Within HSE06 with spin-orbit coupling, SrCa2Br6 in Pbcn is found to have a HSE06 direct–fundamental gap difference including SOC of 0.00 eV and a HSE06 band gap reduction due to spin-orbit coupling of 0.13 eV.

Within HSE06 with spin-orbit coupling, lithium aluminum disulfide (LiAlS2) in Pna2_1 is found to have a HSE06 direct–fundamental gap difference including SOC of 0.06 eV and a HSE06 band gap reduction due to spin-orbit coupling of 0.03 eV.

Within HSE06 with spin-orbit coupling, palladous chloride (PdCl2) in C2/m is found to have a HSE06 direct–fundamental gap difference including SOC of 0.48 eV and a HSE06 band gap reduction due to spin-orbit coupling of -0.01 eV.

CsCaBi in P4/nmm was studied in HSE06 with spin-orbit coupling, where its HSE06 direct–fundamental gap difference including SOC equals 0.12 eV and its HSE06 band gap reduction due to spin-orbit coupling equals 0.42 eV.

Pb2Bi4Sb2Te11 in R3m was studied in HSE06 with spin-orbit coupling, where its HSE06 direct–fundamental gap difference including SOC equals 0.00 eV and its HSE06 band gap reduction due to spin-orbit coupling equals 0.70 eV.

CaMgCu2As2 in P4/nmm was studied in HSE06 with spin-orbit coupling, where its HSE06 direct–fundamental gap difference including SOC equals 0.00 eV and its HSE06 band gap reduction due to spin-orbit coupling equals 0.08 eV.

Ba2CdWO6 in R-3 was studied in HSE06 with spin-orbit coupling, where its HSE06 direct–fundamental gap difference including SOC equals 0.17 eV and its HSE06 band gap reduction due to spin-orbit coupling equals 0.11 eV.

CdInAsS in P3m1 was studied in HSE06 with spin-orbit coupling, where its HSE06 direct–fundamental gap difference including SOC equals 0.00 eV and its HSE06 band gap reduction due to spin-orbit coupling equals 0.12 eV.

Within HSE06 with spin-orbit coupling, KCuTe in P6_3/mmc is found to have a HSE06 direct–fundamental gap difference including SOC of 0.00 eV and a HSE06 band gap reduction due to spin-orbit coupling of 0.18 eV.

Within HSE06 with spin-orbit coupling, As2SeS in Pc is found to have a HSE06 direct–fundamental gap difference including SOC of 0.05 eV and a HSE06 band gap reduction due to spin-orbit coupling of 0.06 eV.

Bi2MgTe4 in R-3m was studied in HSE06 with spin-orbit coupling, where its HSE06 direct–fundamental gap difference including SOC equals 0.00 eV and its HSE06 band gap reduction due to spin-orbit coupling equals 0.88 eV.

CsNbI4Cl2 in I-4m2 was studied in HSE06 with spin-orbit coupling, where its HSE06 direct–fundamental gap difference including SOC equals 0.08 eV and its HSE06 band gap reduction due to spin-orbit coupling equals 0.07 eV.

Within HSE06 with spin-orbit coupling, NaBiW2O8 in I-4 is found to have a HSE06 direct–fundamental gap difference including SOC of 0.37 eV and a HSE06 band gap reduction due to spin-orbit coupling of 0.61 eV.

Within HSE06 with spin-orbit coupling, K2BiScTe4 in P2/c is found to have a HSE06 direct–fundamental gap difference including SOC of 0.07 eV and a HSE06 band gap reduction due to spin-orbit coupling of 0.86 eV.

SnGeTe2 in R3m was studied in HSE06 with spin-orbit coupling, where its HSE06 direct–fundamental gap difference including SOC equals 0.24 eV and its HSE06 band gap reduction due to spin-orbit coupling equals 0.17 eV.

defect chalcopyrite zinc indium selenide was studied in HSE06 with spin-orbit coupling, where its HSE06 direct–fundamental gap difference including SOC equals 0.00 eV and its HSE06 band gap reduction due to spin-orbit coupling equals 0.14 eV.

RaCa2Bi2 in P-3m1 was studied in HSE06 with spin-orbit coupling, where its HSE06 direct–fundamental gap difference including SOC equals 0.00 eV and its HSE06 band gap reduction due to spin-orbit coupling equals 0.45 eV.

Within HSE06 with spin-orbit coupling, defect chalcopyrite HgAl2Te4 is found to have a HSE06 direct–fundamental gap difference including SOC of 0.04 eV and a HSE06 band gap reduction due to spin-orbit coupling of 0.30 eV.

Within HSE06 with spin-orbit coupling, PbLa2S4 in I-42d is found to have a HSE06 direct–fundamental gap difference including SOC of 0.27 eV and a HSE06 band gap reduction due to spin-orbit coupling of 0.25 eV.

Cs2PdSb2 in Cmcm was studied in HSE06 with spin-orbit coupling, where its HSE06 direct–fundamental gap difference including SOC equals 0.17 eV and its HSE06 band gap reduction due to spin-orbit coupling equals 0.02 eV.

Sc2CI2 in R-3m was studied in HSE06 with spin-orbit coupling, where its HSE06 direct–fundamental gap difference including SOC equals 1.50 eV and its HSE06 band gap reduction due to spin-orbit coupling equals 0.36 eV.

Within HSE06 with spin-orbit coupling, CsPbBi in Imm2 is found to have a HSE06 direct–fundamental gap difference including SOC of 0.03 eV and a HSE06 band gap reduction due to spin-orbit coupling of 0.13 eV.

RbBiP2S6 in P2_1 was studied in HSE06 with spin-orbit coupling, where its HSE06 direct–fundamental gap difference including SOC equals 0.12 eV and its HSE06 band gap reduction due to spin-orbit coupling equals 0.78 eV.

rubidium tetrachloroaurate(III) (RbAuCl4) in C2/c was studied in HSE06 with spin-orbit coupling, where its HSE06 direct–fundamental gap difference including SOC equals 0.00 eV and its HSE06 band gap reduction due to spin-orbit coupling equals 0.02 eV.